Computed values

- aqueous [GaCl4]⁻, tetrahedral, singlet: B3LYP-D4/C-PCM with 12 explicit outer waters Ga–Cl bond length (avg.) 2.220 Å, number of H-bonds donated to outer-shell waters 0.00, count of accepted hydrogen bonds from outer-sphere water 4
- monoclinic ZrO2 [P21/c], vacancy of O next to a vacancy of Zr, charge -3, spin 1/2, on the O site with 3 Zr at a mean 2.09 Å, about C1 symmetry, nucleus: O with 4 Zr at 2.16 to 2.28 Å, 2.25 Å from the atom with the most spin: r2SCAN on HSE06 geometries (remark: the sign means little, as η is near 1) eQV_zz/h at the ¹⁷O nucleus -0.61 MHz
- amorphous HfO2 with 6.7 OH per nm², reaction [C6H5N]H* + Hf(NEtMe)4 → [C6H5N]Hf(NEtMe)3* + HNEtMe (Hf(NEtMe)4 = tetrakis(ethylmethylamido)hafnium) at a full inhibitor layer of aniline (bound by aniline + OH* → C6H6N* + H2O; 4.2 per nm²), less one molecule per cell,, 1.19 nm² cell, gas at 10 Pa: transition-state theory on HSE06-D3(BJ)//r2SCAN+rVV10 (remark: not checked against measurements; one patch of a glass that a learned potential made; with estimated vibrations) log10 of the back-reaction rate constant in s⁻¹ at 250 °C 12.0, k$_{B}$ T² d ln k$_{des}$/dT for the gaseous product at 250 °C 0.05 eV, log10[k$_{des}$(product) (s⁻¹)] at 250 °C 12.5, log10 of the probability of reaction per gas-surface collision at 250 °C -9.2
- H/Si(001)-(2×1), H-covered everywhere but the reaction site, reaction Ge2H6(g) → GeH3* + GeH3* (dissociative adsorption; GeH3 goes to the Si atom and GeH3 to the C atom) at the two atoms of one dimer (bare Si and bare C), 2.36 nm² supercell: RPBE//r2SCAN+rVV10 (remark: not checked against measurements; other bonds change too; the product isn't quite the equation's) reaction energy with the separated reactants as the zero of energy, to the product -0.04 eV
- bare TiN(100) surface, bis(ethylcyclopentadienyl)ruthenium adsorbed on a full inhibitor layer of N,N-dimethylaniline (bound by PhNMe2 → C8H10N* + ½ H2; 2.2 per nm²), less one molecule per cell,, 1.78 nm² supercell, gas pressure 10 Pa: transition-state theory on rev-vdW-DF2//r2SCAN+rVV10 (remark: not checked against measurements; its electronic state is in doubt; with estimated vibrations) log₁₀ of the equilibrium fractional surface coverage of the undissociated molecule at 250 °C, reactions excluded -3.6
- Ge [Fd$\bar{3}$m, No. 227], ordered alloy with Pb substituting for 1 of 16 Ge atoms, Ge$_{15}$Pb (F$\bar{4}$3m), uncharged cell, stretched in the [111] direction with all other strains free to relax: r2SCAN transverse strain along [1$\bar{1}$0] at 1% tensile strain -0.2 %, transverse strain along [1$\bar{1}$0] at 2.5% tensile strain -0.4 %, transverse strain along [1$\bar{1}$0] at 5% tensile strain -0.7 %, transverse strain along [1$\bar{1}$0] at 7.5% tensile strain -0.9 %, transverse strain along [1$\bar{1}$0] at 10% tensile strain -1.1 %, transverse strain along [1$\bar{1}$0] at 12.5% tensile strain -1.3 %
- Dy$_{2}$O$_{3}$ [Ia$\bar{3}$, No. 206], interstitial Ta (Ta$_{i}$): r2SCAN (remark: the spin is unsure; a lower state may be missing; 4f moments left out) number of unpaired electrons in the -1 charge state 0.0, μ_Ta in the PAW sphere at defect charge state q = +4 0.51 μB, μ_Ta in the PAW sphere at defect charge state q = +3 1.11 μB, μ_Ta in the PAW sphere at defect charge state q = +2 1.63 μB, μ_Ta in the PAW sphere at defect charge state q = +1 1.04 μB, μ_Ta in the PAW sphere at defect charge state q = 0 0.43 μB
- acetic acid adsorbed on amorphous SiO2 with 2.1 OSiMe3 and 2.1 OH per nm², molecular adsorption, coverage 0.69 nm⁻²: r2SCAN+rVV10 (remark: one small patch, and a learned potential made the glass; the surface is metastable, as it has a lower form; at best metastable, as a reacted form is lower in r2SCAN+rVV10) d$_{min}$(H···O) for O-H···O hydrogen bonds donated by the surface 1.78 Å, largest change in C–O bond distance upon adsorption -0.025 Å, largest change in O–H bond distance upon adsorption 0.013 Å, largest adsorption-induced change in C-C bond length -0.002 Å
- clean C54-TiSi$_{2}$(001), surface Si atom (bonded to Si and 4 Ti, and to Al of the adsorbate; 0.2 Å below the adsorbate-free surface's top heavy atom) beside reacted AlCl3 (inserted into a surface bond), adsorbed at an areal density of 0.64/nm²: PBEsol ΔSCF on r2SCAN+rVV10 geometries (remark: its lab check passed, but had no case like this; the thin slab distorts; the surface is metastable, as it has a lower form; other products may be lower) binding energy of the Si 2p3/2 photoemission line (zero at the Fermi level, calibrated using one measured line) 99.18 eV, Si 2p3/2 chemical shift referenced to the substrate's own Si 2p3/2 line 0.02 eV
- elementary step *SiHOC(CH$_{3}$)(CHC(CH$_{3}$)(O)) → *acac + *SiH over CoSi$_{2}$(111) (Si-terminated), acac: acetylacetonate: rev-vdW-DF2 (remark: this method missed its lab check; the barrier may be too low, as DFT didn't follow the whole path) barrier height from the adsorbed reactant to the transition state 1.16 eV
- gaseous YI2, name: yttrium diiodide: CCSD(T)//ωB97X-D3(BJ) (remark: not checked against measurements) IE_v 6.52 eV, adiabatic ionisation energy 6.51 eV, EA_ad 1.85 eV
- reaction Ru(cod)(CO)3* → Ru(cyclo[CCH2CH2CHCHCH2CH2CH])(CO)3* + H* on Ru(0001), cod: 1,5-cyclooctadiene: harmonic transition-state theory on rev-vdW-DF2 (remark: this method missed its lab check on barriers; a ligand is bound by another atom than usual) log10 k$_{fwd}$ (s⁻¹) at 200 °C 10.6, log10 k$_{fwd}$ (s⁻¹) at 300 °C 11.0, log10 k$_{fwd}$ (s⁻¹) at 400 °C 11.3, log10 of the reverse rate constant in s⁻¹ at 300 °C, per site at unit coverages 4.5
- Al$_{3}$Ni [Pnma, No. 62], Al antisite on the Ni site (Al$_{Ni}$): r2SCAN + dilute-defect thermodynamics (remark: not checked against measurements) Arrhenius formation energy at 300 °C at exact stoichiometry 1.66 eV, E$_{f}$^eff (300 °C, 0.2 at.% excess Al) 0.16 eV, E$_{f}$^eff (300 °C, 0.2 at.% excess Ni) 2.77 eV
- YAl$_{3}$N$_{4}$ [Cm, No. 8], Ni-on-Y substitution (Ni$_{Y}$), ordered phase of the alloy: DD-RSH-CAM distance between Ni and its nearest neighbor N in the 0 charge state 1.88 Å, Ni dopant offset from the lattice site at q = 0 0.03 Å, distance between Ni and its nearest neighbor N in the -1 charge state 2.00 Å, Ni dopant offset from the lattice site at q = -1 0.04 Å
- amorphous oxide with a metal composition of In:Ga:Zn = 3:1:1, Ga atom (neighbours O at 1.83, 1.88, 2.03 and 2.14 Å; nearest metal In at 3.02 Å; 1.83 Å from the defect) at an O vacancy (charge +1; the missing O was bonded to 2 In and 1 Ga; nearest metals Ga at 1.8 Å, In at 2.0 Å, In at 2.9 Å, In at 3.3 Å and Zn at 3.3 Å): r2SCAN (remark: not checked against measurements; a learned potential made the glass; this method's Ga and In couplings were 30 to 70% too small in two measured radicals; the isotropic part lacks core polarization; this form is never the stable one in HSE06) isotropic hyperfine coupling a$_{iso}$ of gallium-69 1014 MHz, smallest-magnitude principal value of the ⁶⁹Ga hyperfine tensor 977 MHz, intermediate-magnitude principal value of the ⁶⁹Ga hyperfine tensor 979 MHz, gallium-69 principal hyperfine parameter A of largest magnitude 1087 MHz
- *CHCHC(O)CHCHC + *O → *CCHCHC(O)CHC + *OH on Mo(110): rev-vdW-DF2 d(C–H) at the transition state for the bond being cleaved 1.58 Å, H–O distance in the transition state, forming bond 1.18 Å, imaginary frequency of the transition state (magnitude, rigid slab) 1305 cm^-1, Bader charge on the adsorbate in the transition state (net) -3.28 e, ΔZPE‡ (forward) -0.09 eV